Computed values

[DFT (r2SCAN)] monoclinic BeZn5SSe5 (Pm, monoclinic): crystallographic density Dx = 4.968 g/cc, mean nearest-neighbor separation = 2.347 Å, length of lattice vector a = 6.778 Å, b = 3.917 Å, c-axis length = 9.603 Å, interaxial angle β in the conventional cell = 90.22 degrees
[DFT (r2SCAN)] body-centered cubic Sr: crystallographic density Dx = 2.619 g/cc, mean nearest-neighbor separation = 4.163 Å, length of lattice vector a = 4.807 Å, smallest separation between any strontium atom and another atom = 4.163 Å [experimental value: density 2.52 g/cm³ (γ, bcc, high-temperature phase, actual measurement temperature unclear), a = 4.85 Å (γ, bcc, high-temperature phase, stable above 813 K)]
[DFT (r2SCAN)] Sn3Ge8C (P3m1): crystallographic density Dx = 5.476 g/cc, mean nearest-neighbor separation = 2.407 Å, length of lattice vector a = 4.050 Å, c-axis length = 20.26 Å, average nearest-neighbor distance at the 4-coordinate C site = 2.297 Å
[DFT (r2SCAN)] orthorhombic Nb3CON (Imm2, orthorhombic): crystallographic density Dx = 7.575 g/cc, mean nearest-neighbor separation = 2.095 Å, length of lattice vector a = 5.871 Å, b = 9.234 Å, c-axis length = 5.188 Å, average distance d_avg from N to the 5 nearest atoms = 2.166 Å
[DFT (PBEsol)] orthorhombic PbGe2S6 (Fdd2, orthorhombic): crystallographic density Dx = 3.712 g/cc, mean nearest-neighbor separation = 2.264 Å, length of lattice vector a = 11.26 Å, b = 24.71 Å, c-axis length = 7.011 Å
[DFT (r2SCAN)] tetragonal FeCo3Sn8 (P422, tetragonal) (remark: doubtful: a missing or small moment may come from starting with too little spin, or none): crystallographic density Dx = 9.075 g/cc, mean nearest-neighbor separation = 2.707 Å, length of lattice vector a = 6.302 Å, c-axis length = 5.448 Å, average distance d_avg from Fe to the 10 nearest atoms = 2.707 Å, average distance d_avg from Co to the 10 nearest atoms = 2.718 Å
[DFT (r2SCAN)] orthorhombic NaMg3ZnPAs2 (Pmm2, orthorhombic): crystallographic density Dx = 3.131 g/cc, mean nearest-neighbor separation = 2.683 Å, length of lattice vector a = 4.206 Å, b = 4.354 Å, c-axis length = 9.907 Å, average nearest-neighbor distance at the 20-coordinate Na site = 3.875 Å
[DFT (PBEsol)] tetragonal RuCo2Ga3 (P4/mmm, tetragonal): crystallographic density Dx = 9.766 g/cc, mean nearest-neighbor separation = 2.494 Å, length of lattice vector a = 2.905 Å, c-axis length = 8.625 Å, average nearest-neighbor distance at the 8-coordinate Ru site = 2.557 Å
[DFT (r2SCAN)] monoclinic CsKAuP (P2_1/m, monoclinic): crystallographic density Dx = 5.225 g/cc, mean nearest-neighbor separation = 2.941 Å, length of lattice vector a = 6.231 Å, b = 6.411 Å, c-axis length = 6.738 Å, interaxial angle β in the conventional cell = 109.2 degrees
[DFT (r2SCAN)] tetragonal Ti2NbAl5 (I4/mmm, tetragonal): crystallographic density Dx = 4.239 g/cc, mean nearest-neighbor separation = 2.759 Å, length of lattice vector a = 3.931 Å, c-axis length = 16.40 Å, average nearest-neighbor distance at the 12-coordinate Nb site = 2.837 Å
[DFT (r2SCAN)] rhombohedral W2CGe (R3m, rhombohedral): crystallographic density Dx = 14.21 g/cc, mean nearest-neighbor separation = 2.271 Å, length of lattice vector a = 3.124 Å, c-axis length = 18.77 Å, average nearest-neighbor distance at the 3-coordinate W site = 2.139 Å
[DFT (r2SCAN)] cubic TlZnF3 (Pm-3m, cubic): crystallographic density Dx = 7.754 g/cc, mean nearest-neighbor separation = 2.231 Å, length of lattice vector a = 4.121 Å, average nearest-neighbor distance at the 12-coordinate Tl site = 2.914 Å
[DFT (r2SCAN)] hexagonal Y3NiIn2Al3 (P-62m, hexagonal): crystallographic density Dx = 5.489 g/cc, mean nearest-neighbor separation = 2.765 Å, length of lattice vector a = 7.149 Å, c-axis length = 4.347 Å, average nearest-neighbor distance at the 9-coordinate In site = 3.020 Å
[hybrid DFT (HSE06)] orthorhombic Cs2PdBr3Cl (Amm2, orthorhombic): crystallographic density Dx = 3.604 g/cc, mean nearest-neighbor separation = 2.744 Å, length of lattice vector a = 4.851 Å, b = 10.87 Å, c-axis length = 11.31 Å, mean first-shell distance at the Br site = 2.449 Å
[DFT (r2SCAN)] tetragonal SrIrAl4Si2 (P4/mmm, tetragonal): crystallographic density Dx = 4.983 g/cc, mean nearest-neighbor separation = 2.575 Å, length of lattice vector a = 4.217 Å, c-axis length = 8.318 Å, average nearest-neighbor distance at the 16-coordinate Sr site = 3.352 Å
[DFT (r2SCAN)] orthorhombic Ti3V3Mo2WCo3 (Imm2, orthorhombic): crystallographic density Dx = 8.684 g/cc, mean nearest-neighbor separation = 2.593 Å, length of lattice vector a = 4.245 Å, b = 12.74 Å, c-axis length = 6.005 Å, average distance d_avg from Mo to the 8 nearest atoms = 2.597 Å